Formula, Symmetry, Method, Remark, ω_max(Γ) [cm-1]
BaC4O4, No. 140, r2SCAN, without LO-TO splitting, 1820
marcasite-type RuN2, -, r2SCAN, without LO-TO splitting, 1019